First-principles data

When Mg<sub>2</sub>TeSe [I-42d] is calculated with r²SCAN+rVV10 and r²SCAN, the wavenumber of the most intense infrared band is 269 cm-1, the infrared intensity I<sub>IR</sub> of the strongest IR-active phonon is 359 km/mol, the total integrated IR intensity is 1106 km/mol and the highest polar LO phonon frequency is 320 cm-1.
When C4H7KO6 [Cc] is calculated with r²SCAN+rVV10 and r²SCAN, the wavenumber of the most intense infrared band is 2129 cm-1, the infrared intensity I<sub>IR</sub> of the strongest IR-active phonon is 4585 km/mol, the total integrated IR intensity is 15707 km/mol and the highest polar LO phonon frequency is 3510 cm-1.
We ran DFT (r2SCAN) on Ca<sub>5</sub>Te<sub>3</sub>O<sub>14</sub> [Cmce] and found that its wavenumber of the most intense infrared band is 334 cm-1, its infrared intensity I<sub>IR</sub> of the strongest IR-active phonon is 1515 km/mol, its total integrated IR intensity is 15642 km/mol and its highest polar LO phonon frequency is 806 cm-1.
We ran DFT (r2SCAN) on MgBeSn<sub>2</sub>P<sub>4</sub> [I-4] and found that its wavenumber of the most intense infrared band is 477 cm-1, its infrared intensity I<sub>IR</sub> of the strongest IR-active phonon is 1102 km/mol, its total integrated IR intensity is 3103 km/mol and its highest polar LO phonon frequency is 532 cm-1.
When gamma-BaAlF<sub>5</sub> is calculated with DFT (r2SCAN), the wavenumber of the most intense infrared band is 677 cm-1, the infrared intensity I<sub>IR</sub> of the strongest IR-active phonon is 247 km/mol, the total integrated IR intensity is 2008 km/mol and the highest polar LO phonon frequency is 743 cm-1.
When La3MoO7 [P212121] is calculated with r²SCAN+U and HSE06, the wavenumber of the most intense infrared band is 222 cm-1, the infrared intensity I<sub>IR</sub> of the strongest IR-active phonon is 1182 km/mol, the total integrated IR intensity is 13298 km/mol and the highest polar LO phonon frequency is 783 cm-1.
When Bi<sub>3</sub>InO<sub>6</sub> [R-3] is calculated with DFT (r2SCAN), the wavenumber of the most intense infrared band is 294 cm-1, the infrared intensity I<sub>IR</sub> of the strongest IR-active phonon is 2750 km/mol, the total integrated IR intensity is 9258 km/mol and the highest polar LO phonon frequency is 607 cm-1.
When BiCrTiO6 [P42nm] is calculated with r²SCAN+U and HSE06, the wavenumber of the most intense infrared band is 430 cm-1, the infrared intensity I<sub>IR</sub> of the strongest IR-active phonon is 2641 km/mol, the total integrated IR intensity is 11743 km/mol and the highest polar LO phonon frequency is 731 cm-1.